{"formula": "InGa5Sb6", "sg": "P3m1", "xc": "r2SCAN", "mean atomic volume [A^3/atom]": 29.9}
{"formula": "AlCoIrTi", "sg": "F-43m", "xc": "PBEsol", "mean atomic volume [A^3/atom]": 13.2}
{"formula": "CaAg₄Sb₂", "sg": "R-3m", "xc": "HSE06", "remark": "doubtful: it includes the strain energy of another functional's geometry", "heat of formation [eV/atom]": -0.35}
{"formula": "W2Ni", "sg": "I4/mcm", "xc": "HISS", "theoretical band-gap energy [eV]": 0.00}
{"formula": "Al₄GaN₅", "sg": "I4/m", "xc": "r2SCAN", "heat of formation [eV/atom]": -1.24}
{"formula": "GaRuSr₂", "sg": "R3m", "case": "3 GPa", "xc": "HSEsol", "mean atomic volume [A^3/atom]": 29.1}
{"formula": "ZrSc₂CaO₆", "sg": "R3", "xc": "HSE03", "theoretical minimum direct energy gap [eV]": 5.913}
{"formula": "TiSrF₅", "sg": "C2/c", "case": "6 GPa", "xc": "PBEsol", "lowest zone-center optical phonon frequency (negative if imaginary) [cm⁻¹]": 60.55}
{"formula": "Ag2HgSnSe2Te2", "sg": "Fmm2", "xc": "SOGGA", "mean atomic volume [A^3/atom]": 29.7}
{"formula": "W5Mo3", "sg": "P4/mmm", "xc": "r2SCAN+SOC", "density of states N(E) averaged over approximately EF ± 0.2 eV [states/eV per atom]": 0.446}
{"formula": "VNbTa₄N₆", "sg": "P-6", "xc": "MACE-MPA-0 (machine-learned potential)", "elastic tensor component C44 [GPa]": 80.42, "VRH Poisson's ratio": 0.344, "polycrystalline longitudinal sound velocity [km/s]": 5.449, "transverse acoustic velocity vT in polycrystalline form [km/s]": 2.661, "θD^el [K]": 400.8}
{"formula": "α-WO₃", "sg": "P4/nmm", "case": "under +4.5% shear between [001] and [110]", "xc": "r2SCAN", "theoretical minimum direct energy gap [eV]": 0.942, "experiment": "unstrained WO3 (P21/c): smallest direct gap = 3.5 eV (direct optical gap, photoelectrochemical)"}
{"formula": "CuIrLaCa", "sg": "P3m1", "xc": "optPBE-vdW", "mean atomic volume [A^3/atom]": 25.0}
{"formula": "Ga4AlSbAs4", "sg": "R3m", "xc": "MACE-MPA-0 (machine-learned potential)", "elastic tensor component C44 [GPa]": 25.83, "VRH Poisson's ratio": 0.290, "empirical-model Hv [GPa]": 4.424, "polycrystalline longitudinal sound velocity [km/s]": 4.506, "transverse acoustic velocity vT in polycrystalline form [km/s]": 2.449, "θD^el [K]": 279.2}
{"formula": "NaGeCl₃", "sg": "R3c", "case": "under biaxial strain of +1.5% in the (0001) plane", "xc": "PBEsol", "theoretical minimum direct energy gap [eV]": 3.123}
{"formula": "Fe₃VZr₂", "sg": "R-3m", "case": "4 GPa", "xc": "r2SCAN+rVV10", "remark": "doubtful", "mean atomic volume [A^3/atom]": 14.7}
{"formula": "BeMgGe₂P₄", "sg": "I-4", "case": "+2% equibiaxial strain in (110), other strain components zero", "xc": "SCAN0", "theoretical band-gap energy [eV]": 2.60}
{"formula": "AuTiZr₂", "sg": "P4/mmm", "case": "using the Zr₂TiCu cell parameters", "xc": "PBEsol", "phonon-induced electrical resistivity parallel to the basal plane at 300 K [micro-ohm cm]": 43.12, "phonon-induced electrical resistivity in the c direction at 300 K [micro-ohm cm]": 92.01, "electron-phonon coupling parameter": 0.678, "mean free path le of conduction electrons at 300 K [nm]": 2.944}
{"formula": "AlGaAsSb", "sg": "P3m1", "case": "2 GPa", "xc": "r2SCAN", "mean atomic volume [A^3/atom]": 25.1}
{"formula": "GaN", "case": "under +1.5% shear between [0001] and [1-100]", "xc": "HSE06", "theoretical minimum direct energy gap [eV]": 3.163, "experiment": "unstrained GaN (2H, P63mc): band gap = 3.4 eV"}
{"formula": "PtSn₃S₆Se₂", "sg": "P3m1", "xc": "PET-OMat-S+D3(BJ) (machine-learned potential)", "bulk modulus B [GPa]": 40}
{"formula": "Ir₂NbCd", "sg": "P4/mmm", "xc": "BEEF-vdW", "density of states N(E) averaged over approximately EF ± 0.2 eV [states/eV per atom]": 0.715, "average vF [10⁵ m/s]": 5.171, "VRH shear modulus G [GPa]": 63.68, "VRH-averaged elastic modulus E [GPa]": 168.9, "elastic tensor component C11 [GPa]": 239.1, "elastic tensor component C12 [GPa]": 101.3}
{"formula": "GaIn₂SbAs₂", "sg": "I-4m2", "xc": "HSE06", "theoretical band-gap energy [eV]": 0.24}
{"formula": "Ni₂PdPtSi₂", "sg": "P4mm", "case": "-1.6% strain applied along the [001] axis", "xc": "LDA", "mean atomic volume [A^3/atom]": 12.2}